Calculated properties

Mg2GeSiO6 (space group Cc, #9), applied [100]–[010] shear of +1.5% | SevenNet-0 (machine-learned potential) | strain energy 0.360 meV atom⁻¹ | shear stress 0.654 GPa
BaSrZr2O6 (space group P4/mmm, #123) | B3LYP | calculated energy band gap 5.08 eV
ZrGeSi2O8 (space group C2, #5) | HSE06@PBE | calculated energy band gap 6.29 eV
BiCo6InN2 (space group P4/mmm, #123) | DFT (r2SCAN) (remark: doubtful: it includes the strain energy of another functional's geometry) | ΔEf 0.15 eV atom⁻¹
CdZn4S4Se (space group R3m, #160), -1.2% [11-20] uniaxial strain | Stillinger-Weber (force field) | strain energy 0.857 meV atom⁻¹ | uniaxial stress σ (positive in tension) -1.033 GPa
bismuth trichloride, two-dimensional (2D) nanosheet | DFT (r2SCAN) | IP 8.03 eV
NbSnS4 (space group P-6m2, #187) | rev-vdW-DF2 | lowest Γ-point phonon frequency excluding acoustic modes (imaginary reported as negative) -29.33 cm⁻¹
Si3C2Ge (space group P63mc, #186) | DFT (LDA) | density of states within about 0.4 eV of the Fermi energy 0.255 states/eV per atom
Cs2YAgCl6 (space group Fm-3m) | HSE06@PBE | calculated minimum vertical band gap 5.949 eV
Al4P3As (space group R-3m, #166) | DFT-PBE (remark: doubtful: it includes the strain energy of another functional's geometry) | ΔEf -0.31 eV atom⁻¹
Li4YNbO6 (space group C2, #5) | DFT-PBEsol | ΔEf -2.67 eV atom⁻¹
Ge3Si3N8 (space group Pm, #6), biaxial ε∥ = -3%, (001) plane | mBJ | effective mass of electrons 0.41 m_0